Simulation summary

1. perovskite CaTiO3, (111) film clamped to the lattice of SrRuO3, space group Pc: r²SCAN+rVV10 (remark: not checked against measurements) mean bond length of Ca 2.486 Å, shortest bond of Ca 2.319 Å, effective coordination number of Ca 7.6, largest displacement of Ca from its ideal site 0.29 Å, mean bond length of Ti 1.959 Å, shortest bond of Ti 1.876 Å
2. ilmenite phase of CaTiO3, space group R-3, zero stress: r²SCAN+rVV10 (remark: not checked against measurements; the ilmenite-type cell's phonons weren't tested) mean bond length of Ca 2.327 Å, effective coordination number of Ca 5.8, mean bond length of Ti 1.947 Å, effective coordination number of Ti 5.4
3. 4-layer hexagonal (4H) form of CaHfO3, space group P31c, zero stress: r²SCAN+rVV10 (remark: not checked against measurements; the 4H hexagonal cell's phonons weren't tested) mean bond length of Ca 2.364 Å, effective coordination number of Ca 5.3, mean bond length of Hf 2.084 Å, effective coordination number of Hf 5.9
4. 8-formula-unit BaTiO3 perovskite supercell with 6 Ca substituted for Ba, one special quasirandom structure, stress-free, space group P42mc: r²SCAN+rVV10 (remark: not checked against measurements) mean bond length of Ca 2.503 Å, shortest bond of Ca 2.350 Å, effective coordination number of Ca 8.1, largest displacement of Ca from its ideal site 0.45 Å, mean bond length of Ba 2.778 Å, shortest bond of Ba 2.580 Å
5. ilmenite phase of CaGeO3, space group R-3, zero stress: r²SCAN+rVV10 (remark: not checked against measurements; the ilmenite-type cell's phonons weren't tested) mean bond length of Ca 2.312 Å, effective coordination number of Ca 5.6, mean bond length of Ge 1.918 Å, effective coordination number of Ge 5.9
6. perovskite compound CaZrO3, pseudomorphic (110) layer, equibiaxial strain 0%, crystal symmetry P-1: r²SCAN+rVV10 (remark: not checked against measurements) mean bond length of Ca 2.436 Å, shortest bond of Ca 2.324 Å, effective coordination number of Ca 6.2, largest displacement of Ca from its ideal site 0.29 Å, mean bond length of Zr 2.097 Å, shortest bond of Zr 2.090 Å
7. rutile TiO2 codoped with 1 Ca_Ti and 2 F_O per 8 f.u., space group P1, fully optimized lattice, most stable atomic arrangement found: r²SCAN+rVV10 (remark: not checked against measurements) mean bond length of Ca 2.195 Å, shortest bond of Ca 2.128 Å, effective coordination number of Ca 5.9, largest displacement of Ca from its ideal site 0.15 Å, mean bond length of Ti 1.938 Å, shortest bond of Ti 1.775 Å
8. 4-layer hexagonal (4H) form of CaSnO3, space group P31c, zero stress: r²SCAN+rVV10 (remark: not checked against measurements; the 4H hexagonal cell's phonons weren't tested) mean bond length of Ca 2.361 Å, effective coordination number of Ca 5.6, mean bond length of Sn 2.077 Å, effective coordination number of Sn 5.9
9. Ruddlesden-Popper-type Ca3Zr2O7, (001) film at 0% biaxial strain, space group Cmc21: r²SCAN+rVV10 (remark: not checked against measurements) mean bond length of Ca 2.382 Å, shortest bond of Ca 2.248 Å, effective coordination number of Ca 5.5, largest displacement of Ca from its ideal site 0.40 Å, mean bond length of Zr 2.099 Å, shortest bond of Zr 2.071 Å
10. perovskite-type CaTiO3 co-doped on the Ti sublattice with 1 Mg and 2 Ta per 8 formula units, space group P1, fully optimized lattice, most stable atomic arrangement found: r²SCAN+rVV10 (remark: not checked against measurements) mean bond length of Ca 2.455 Å, shortest bond of Ca 2.278 Å, effective coordination number of Ca 7.3, largest displacement of Ca from its ideal site 0.32 Å, mean bond length of Ti 1.955 Å, shortest bond of Ti 1.844 Å
11. Ruddlesden-Popper Ca3Ti2O7, (001) film at +2% biaxial strain, space group Cmc21: r²SCAN+rVV10 (remark: not checked against measurements) mean bond length of Ca 2.426 Å, shortest bond of Ca 2.264 Å, effective coordination number of Ca 6.6, largest displacement of Ca from its ideal site 0.30 Å, mean bond length of Ti 1.955 Å, shortest bond of Ti 1.902 Å
12. perovskite SrTiO3 with 7 Ca for Sr in 8 formula units, one quasi-random cell, stress-free, space group Pm: r²SCAN+rVV10 (remark: not checked against measurements) mean bond length of Ca 2.484 Å, shortest bond of Ca 2.329 Å, effective coordination number of Ca 7.9, largest displacement of Ca from its ideal site 0.26 Å, mean bond length of Sr 2.588 Å, shortest bond of Sr 2.423 Å